Within r²SCAN, Zn5Ir6Hf in Cmmm is found to have a Hf 5d electron count per atom (filled states) of 3.1, an occupied Hf 5d band center relative to the Fermi level of -3.45 eV, an Ir 5d electron count per atom (filled states) of 8.3, an occupied Ir 5d band center relative to the Fermi level of -2.50 eV, a Zn 3d electron count per atom (filled states) of 9.9 and an occupied Zn 3d band center relative to the Fermi level of -6.91 eV.
K2CaNpF8 in I-4m2 was studied in r²SCAN+U, where its K 3p electron count per atom (filled states) equals 6.0, its barycentre of the filled part of the K 3p band referenced to the valence band edge E_v equals -10.58 eV, its Np 6d electron count per atom (filled states) equals 1.1, its barycentre of the filled part of the Np 6d band referenced to the valence band edge E_v equals -4.09 eV, its Np 5f electron count per atom (filled states) equals 3.6 and its barycentre of the filled part of the Np 5f band referenced to the valence band edge E_v equals -0.61 eV.
Within r²SCAN+rVV10, C4H14Cl2N2Pd in P21/c is found to have a C 2p electron count per atom (filled states) of 3.2, a barycentre of the filled part of the C 2p band referenced to the valence band edge E_v of -5.26 eV, a Cl 3p electron count per atom (filled states) of 5.6 and a barycentre of the filled part of the Cl 3p band referenced to the valence band edge E_v of -1.94 eV.
Y3Pt2Ga9 in Immm was studied in r²SCAN, where its Y 4d electron count per atom (filled states) equals 2.1, its occupied Y 4d band center relative to the Fermi level equals -2.62 eV, its Pt 5d electron count per atom (filled states) equals 8.9, its occupied Pt 5d band center relative to the Fermi level equals -3.93 eV, its Ga 4s electron count per atom (filled states) equals 1.0 and its occupied Ga 4s band center relative to the Fermi level equals -7.07 eV.
Within r²SCAN+rVV10, SnLiNa2Br6 in R3 is found to have a Sn 5s electron count per atom (filled states) of 1.6, a barycentre of the filled part of the Sn 5s band referenced to the valence band edge E_v of -6.30 eV, a Sn 5p electron count per atom (filled states) of 1.7, a Br 4p electron count per atom (filled states) of 5.5 and a barycentre of the filled part of the Br 4p band referenced to the valence band edge E_v of -2.74 eV.
Within r²SCAN, Sn2RhLa in Cmcm is found to have a Sn 5s electron count per atom (filled states) of 1.4, an occupied Sn 5s band center relative to the Fermi level of -7.62 eV, a Sn 5p electron count per atom (filled states) of 2.6 and an occupied Sn 5p band center relative to the Fermi level of -2.93 eV.
Within r²SCAN+U, Ni2BiYO6 in R3 is found to have an Y 4d electron count per atom (filled states) of 1.1, a barycentre of the filled part of the Y 4d band referenced to the valence band edge E_v of -3.21 eV, a Bi 6s electron count per atom (filled states) of 1.0, a barycentre of the filled part of the Bi 6s band referenced to the valence band edge E_v of -9.15 eV, a Bi 6p electron count per atom (filled states) of 1.1 and a barycentre of the filled part of the Bi 6p band referenced to the valence band edge E_v of -4.45 eV.
CuBiOS in P4/nmm was studied in r²SCAN, where its Bi 6s electron count per atom (filled states) equals 1.8, its barycentre of the filled part of the Bi 6s band referenced to the valence band edge E_v equals -10.33 eV, its Bi 6p electron count per atom (filled states) equals 1.5, its barycentre of the filled part of the Bi 6p band referenced to the valence band edge E_v equals -5.37 eV, its Cu 3d electron count per atom (filled states) equals 9.8 and its barycentre of the filled part of the Cu 3d band referenced to the valence band edge E_v equals -2.01 eV.
Tutton salt Rb2Mn(SeO4)2·6H2O was studied in r²SCAN+U, where its Rb 4p electron count per atom (filled states) equals 6.0, its barycentre of the filled part of the Rb 4p band referenced to the valence band edge E_v equals -9.72 eV, its Mn 3d electron count per atom (filled states) equals 5.2, its barycentre of the filled part of the Mn 3d band referenced to the valence band edge E_v equals -1.92 eV, its H 1s electron count per atom (filled states) equals 0.4 and its barycentre of the filled part of the H 1s band referenced to the valence band edge E_v equals -8.15 eV.
Within r²SCAN, Pt2Sc2Ge3 in Cmcm is found to have a Sc 3d electron count per atom (filled states) of 1.9, an occupied Sc 3d band center relative to the Fermi level of -2.32 eV, a Pt 5d electron count per atom (filled states) of 9.0, an occupied Pt 5d band center relative to the Fermi level of -4.28 eV, a Ge 4s electron count per atom (filled states) of 1.4 and an occupied Ge 4s band center relative to the Fermi level of -9.88 eV.
Within r²SCAN, TiY2Ge2 in P4/mbm is found to have a Ge 4p electron count per atom (filled states) of 3.1 and an occupied Ge 4p band center relative to the Fermi level of -2.47 eV.
YBe3As3 in R-3 was studied in r²SCAN, where its Y 4d electron count per atom (filled states) equals 1.9, its As 4s electron count per atom (filled states) equals 1.3, its barycentre of the filled part of the As 4s band referenced to the valence band edge E_v equals -11.37 eV, its As 4p electron count per atom (filled states) equals 3.7 and its barycentre of the filled part of the As 4p band referenced to the valence band edge E_v equals -3.28 eV.
Within r²SCAN+rVV10, C28H22Cd3O20P4 in P-1 is found to have a Cd 4d electron count per atom (filled states) of 9.9, a barycentre of the filled part of the Cd 4d band referenced to the valence band edge E_v of -6.32 eV, a H 1s electron count per atom (filled states) of 0.6, a barycentre of the filled part of the H 1s band referenced to the valence band edge E_v of -5.49 eV, a C 2p electron count per atom (filled states) of 2.8 and a barycentre of the filled part of the C 2p band referenced to the valence band edge E_v of -4.09 eV.
Lu2Cu2O2SeS in P4mm was studied in r²SCAN, where its Lu 5d electron count per atom (filled states) equals 1.3, its barycentre of the filled part of the Lu 5d band referenced to the valence band edge E_v equals -4.54 eV, its Lu 4f electron count per atom (filled states) equals 14, its barycentre of the filled part of the Lu 4f band referenced to the valence band edge E_v equals -4.28 eV, its Cu 3d electron count per atom (filled states) equals 9.8 and its barycentre of the filled part of the Cu 3d band referenced to the valence band edge E_v equals -2.16 eV.
Within r²SCAN, AlZnCuSr in R3m is found to have a Cu 3d electron count per atom (filled states) of 9.8, an occupied Cu 3d band center relative to the Fermi level of -3.48 eV, a Zn 3d electron count per atom (filled states) of 10, an occupied Zn 3d band center relative to the Fermi level of -7.75 eV, an Al 3p electron count per atom (filled states) of 3.4 and an occupied Al 3p band center relative to the Fermi level of -2.55 eV.
PbTlLiF6 in P312 was studied in r²SCAN, where its Pb 6p electron count per atom (filled states) equals 0.6, its barycentre of the filled part of the Pb 6p band referenced to the valence band edge E_v equals -3.23 eV, its F 2p electron count per atom (filled states) equals 5.6 and its barycentre of the filled part of the F 2p band referenced to the valence band edge E_v equals -2.62 eV.
Within r²SCAN+rVV10, HfAuRbTe3 in P2_1/m is found to have a Rb 4p electron count per atom (filled states) of 6.0, a barycentre of the filled part of the Rb 4p band referenced to the valence band edge E_v of -12.01 eV, an Au 5d electron count per atom (filled states) of 9.7, a barycentre of the filled part of the Au 5d band referenced to the valence band edge E_v of -4.71 eV, a Hf 5d electron count per atom (filled states) of 2.8 and a Te 5s electron count per atom (filled states) of 1.8.
Within r²SCAN+rVV10, IrTe8I5 in P-1 is found to have an Ir 5d electron count per atom (filled states) of 8.1, a barycentre of the filled part of the Ir 5d band referenced to the valence band edge E_v of -2.65 eV, a Te 5s electron count per atom (filled states) of 1.9, a barycentre of the filled part of the Te 5s band referenced to the valence band edge E_v of -11.23 eV, a Te 5p electron count per atom (filled states) of 3.8 and a barycentre of the filled part of the Te 5p band referenced to the valence band edge E_v of -3.21 eV.
Within r²SCAN, Pt4RhMg5 in P4/mmm is found to have a Rh 4d electron count per atom (filled states) of 8.9, an occupied Rh 4d band center relative to the Fermi level of -1.84 eV, a Pt 5d electron count per atom (filled states) of 9.4 and an occupied Pt 5d band center relative to the Fermi level of -3.34 eV.
CrAl19O30 in P1 was studied in r²SCAN+U, where its Al 3p electron count per atom (filled states) equals 0.7, its barycentre of the filled part of the Al 3p band referenced to the valence band edge E_v equals -4.77 eV, its Cr 3d electron count per atom (filled states) equals 4.1, its barycentre of the filled part of the Cr 3d band referenced to the valence band edge E_v equals -1.90 eV, its O 2p electron count per atom (filled states) equals 5.2 and its barycentre of the filled part of the O 2p band referenced to the valence band edge E_v equals -3.54 eV.
Pd3IrY2Ge4 in P-4m2 was studied in r²SCAN, where its Ge 4s electron count per atom (filled states) equals 1.4, its occupied Ge 4s band center relative to the Fermi level equals -9.25 eV, its Ge 4p electron count per atom (filled states) equals 2.9 and its occupied Ge 4p band center relative to the Fermi level equals -3.81 eV.
Within r²SCAN, VGe2 in P6_222 is found to have a V 3d electron count per atom (filled states) of 4.1, an occupied V 3d band center relative to the Fermi level of -1.79 eV, a Ge 4s electron count per atom (filled states) of 1.4, an occupied Ge 4s band center relative to the Fermi level of -8.85 eV, a Ge 4p electron count per atom (filled states) of 2.7 and an occupied Ge 4p band center relative to the Fermi level of -4.42 eV.
C13H16AuCl3N2 in P-1 was studied in r²SCAN+rVV10, where its N 2p electron count per atom (filled states) equals 3.2, its barycentre of the filled part of the N 2p band referenced to the valence band edge E_v equals -6.20 eV, its H 1s electron count per atom (filled states) equals 0.7, its barycentre of the filled part of the H 1s band referenced to the valence band edge E_v equals -5.45 eV, its Au 5d electron count per atom (filled states) equals 9.5 and its barycentre of the filled part of the Au 5d band referenced to the valence band edge E_v equals -1.86 eV.
Within r²SCAN, AlIrRhTi in F-43m is found to have an Al 3p electron count per atom (filled states) of 2.3 and an occupied Al 3p band center relative to the Fermi level of -4.55 eV.
Within r²SCAN, PtV2N in P6_3/mmc is found to have a V 3d electron count per atom (filled states) of 3.7, an occupied V 3d band center relative to the Fermi level of -2.85 eV, a Pt 5d electron count per atom (filled states) of 8.9, an occupied Pt 5d band center relative to the Fermi level of -3.92 eV, a N 2p electron count per atom (filled states) of 4.1 and an occupied N 2p band center relative to the Fermi level of -6.80 eV.
C7H9FO3 in P2_12_12_1 was studied in r²SCAN+rVV10, where its F 2p electron count per atom (filled states) equals 5.4 and its barycentre of the filled part of the F 2p band referenced to the valence band edge E_v equals -4.44 eV.
VK2RbO4 in I-42m was studied in r²SCAN, where its Rb 4p electron count per atom (filled states) equals 6.0, its barycentre of the filled part of the Rb 4p band referenced to the valence band edge E_v equals -9.69 eV, its K 3p electron count per atom (filled states) equals 6.0, its barycentre of the filled part of the K 3p band referenced to the valence band edge E_v equals -11.68 eV, its V 3d electron count per atom (filled states) equals 3.0 and its barycentre of the filled part of the V 3d band referenced to the valence band edge E_v equals -2.38 eV.
BaSr2Mg2 in P4/mbm was studied in r²SCAN, where its Ba 5p electron count per atom (filled states) equals 6.0 and its occupied Ba 5p band center relative to the Fermi level equals -14.55 eV.
Within r²SCAN, Pt2Ir3Co2 in Cmmm is found to have a Co 3d electron count per atom (filled states) of 7.6, an occupied Co 3d band center relative to the Fermi level of -2.81 eV, an Ir 5d electron count per atom (filled states) of 7.9, an occupied Ir 5d band center relative to the Fermi level of -3.81 eV, a Pt 5d electron count per atom (filled states) of 8.9 and an occupied Pt 5d band center relative to the Fermi level of -3.52 eV.
Within r²SCAN, Al2Ga2Ba in I4/mmm is found to have an Al 3p electron count per atom (filled states) of 2.1 and an occupied Al 3p band center relative to the Fermi level of -3.64 eV.
Within r²SCAN+rVV10, C13H16N2S in P-1 is found to have a S 3p electron count per atom (filled states) of 4.4 and a barycentre of the filled part of the S 3p band referenced to the valence band edge E_v of -1.24 eV.
Co2GdSiC in Cmcm was studied in r²SCAN, where its Gd 5d electron count per atom (filled states) equals 2.3, its Gd 4f electron count per atom (filled states) equals 7.1, its occupied Gd 4f band center relative to the Fermi level equals -4.64 eV, its Co 3d electron count per atom (filled states) equals 7.9, its occupied Co 3d band center relative to the Fermi level equals -2.33 eV and its Si 3p electron count per atom (filled states) equals 2.9.